Simulation summary

crystal	symmetry	system	functional	remark	mean electronic relative permittivity	long-wavelength refractive index (mean over directions)	measured
bismuth triselenide	P21/m	-3% biaxial strain in the (100) plane	DFT-PBEsol	doubtful	16.73	4.090	unstrained Bi2Se3 (R-3m): electronic permittivity = 29 (in the basal plane, 298 K, from oscillator fit, free-carrier term separated, infrared reflectance)
Cs2PdSe2	Immm	-	r²SCAN+D3(BJ)	-	5.800	2.408	-
ordered Ga0.5Al0.5Te0.5S0.5	P3m1	-	GAM	doubtful	7.099	2.664	-
InGa3Al2P2As4	P1	-	DFT-r2SCAN	-	9.773	3.126	-
KVCl6	F-43m	-	DFT-PBEsol	doubtful	4.838	2.199	-
scrutinyite-type stannic oxide	-	-	DFT (LDA)	-	4.508	2.123	SnO2 (P42/mnm): refractive index = 2 (at 589 nm); SnO2 (rutile, P42/mnm): electronic permittivity = 3.9
geikielite (magnesium metatitanate)	R-3	-1.2% uniaxial strain along [1-100]	r²SCAN+D3(BJ)	-	4.379	2.093	unstrained MgTiO3 (geikielite (hexagonal), R-3): refractive index = 2.19 (mean index)
ordered Mg0.75Zn0.25Se0.5Te0.5	C2	-	DFT-PBEsol	-	5.905	2.430	-
ordered Mg0.5Cd0.25Zn0.25O	P-4m2	+1% uniaxial strain along [001], other dimensions held	r²SCAN+D3(BJ)-ATM	-	3.703	1.924	-
Na2AgTiF7	Cm	-	DFT-PBEsol	-	2.657	1.630	-
Be2Sn2P3As	C2	-	DFT-r2SCAN	doubtful	10.23	3.198	-
Cs3Rb3Cl2Br4	C2	-	DFT-PBEsol	-	2.579	1.606	-